## an As vacancy with added Cl near the interface of Al2O3 on As-terminated In0.5Ga0.5As(001), 1.1 Å into the In0.5Ga0.5As from interface 1, the upper As-terminated (001) face of In0.5Ga0.5As against Al2O3
r2SCAN results
remark: one site in one model; shallow levels aren't counted
stable charge state across the In₀.₅Ga₀.₅As band gap: 2 e